DFT results

According to DFT (PBE), ordered In0.25Ga0.75N in #156 (ε_[0001] = -2.4%, uniaxial) has a lattice constant a of 3.323 Å, a lattice constant c of 21.15 Å, a density of 6.242 g/cm³, a mean distance to the nearest neighbour of 1.968 Å, a shortest distance from Ga to its first shell of neighbours of 1.927 Å and a longest distance from Ga to its first shell of neighbours of 2.006 Å.
At the PET-OMat-S (machine-learned potential) level, ordered Hg0.5Zn0.5Se in #160 (+2% biaxial strain parallel to (0001)) shows a volume of 27.8 Å³ per atom.
At the DFT (PBE) level, SbNbO4 in #123 shows a calculated band gap of 0.00 eV. Measurements on SbNbO4 (Pna21) find a band gap of 3.12 eV (powder).
At the HSE06 hybrid DFT level, ordered Zr0.5Ti0.5S1.5Se0.5 in #156 ([1-100], [0001] shear strain component = +1.8%) shows a calculated band gap of 0.67 eV.
According to r2SCAN meta-GGA, InGaNAs in #156 (-1% biaxial strain parallel to (11-20)) has a lattice constant a of 3.746 Å, a lattice constant c of 6.118 Å, a density of 6.056 g/cm³, a mean distance to the nearest neighbour of 2.128 Å, a shortest distance from As to its first shell of neighbours of 2.373 Å and a longest distance from As to its first shell of neighbours of 2.622 Å.
At the PBE+D3(BJ) level, LiGaSSe in #156 (+1% biaxial strain parallel to (0001)) shows a strain normal to the (0001) plane of -0.467 %.
According to DFT (PBEsol), Mg6As3Bi in #166 (-0.75% biaxial strain parallel to (0001)) has a density of states within about 0.2 eV of the Fermi level of 0.104 states/eV per atom, an energy relative to the unstrained cell of 0.664 meV/atom and a mean in-plane stress, positive in tension of -0.572 GPa.
According to DFT (PBEsol), aluminium (Al) has a transverse speed of sound in a polycrystal of 3.576 km/s and an elastic Debye temperature of 470.9 K. In the lab, it shows a transverse speed of sound of 3.04 km/s (298 K) and a Debye temperature of 395 K (from electrical resistivity).
At the DFT (PBE) level, InAlNSb in R3m (-2.25% uniaxial strain along [1-100], other dimensions held) shows a mean distance to the nearest neighbour of 2.159 Å, a shortest distance from N to its first shell of neighbours of 1.862 Å and a longest distance from N to its first shell of neighbours of 1.862 Å.
According to DFT (PBEsol), K2AgVTe4 in #70 has a volume of 32.6 Å³ per atom.
According to DFT (PBEsol), a nanosheet of manganese dibromide (MnBr2) (biaxial strain ε∥ = +1.5%) has a largest spin moment on one atom of 4.310 μB, an energy relative to the unstrained cell of 2.282 meV/atom and a mean in-plane stress, positive in tension of 0.622 N/m.
At the DFT (PBEsol) level, a sheet of CrGaS2I2 shows a mean distance to the nearest neighbour of 2.506 Å, a height between the outermost atoms of 6.034 Å, a lattice constant a of 3.693 Å, a lattice constant b of 4.735 Å and a mean distance from the I site to its 2 nearest neighbours of 2.712 Å.
At the PET-OMAD-S (machine-learned potential) level, RbYCdN2 in #16 (-1.2% biaxial strain parallel to (100)) shows a volume of 23.4 Å³ per atom.
According to DFT-LDA, Hf3AlC in #221 has a volume of 16.8 Å³ per atom.
According to revPBE, PdNi in P-3m1 (-3% biaxial strain in the (0001) plane) has a magnetic moment of 0.47 μB per atom.
According to DFT (PBE), Co5Cu in #164 has a lattice constant a of 2.493 Å, a lattice constant c of 12.32 Å, a density of 8.966 g/cm³, a mean distance to the nearest neighbour of 2.468 Å, a shortest distance from Cu to its first shell of neighbours of 2.493 Å and a longest distance from Cu to its first shell of neighbours of 2.575 Å.